Calculated properties

compound, space group, system, method, remark, base-10 logarithm of the number of vacancies per host atom needed to bind half of the boron atoms at 100 °C, base-10 logarithm of the number of vacancies per host atom needed to bind half of the boron atoms at 400 °C, base-10 logarithm of the number of vacancies per host atom needed to bind half of the boron atoms at 800 °C
RhSi (rhodium silicide), No. 62, "bound B–vacancy pair, with the vacancy on the Si site,", r²SCAN+rVV10 on rescaled r²SCAN geometries, not checked against measurements, -35.7, -20.2, -12.9